As1 Ir1 Sn1 (space group Pmn2₁), neutral Sn vacancy, tin-rich environment by r2SCAN+rVV10 -> defect formation enthalpy ΔHf 2.85 eV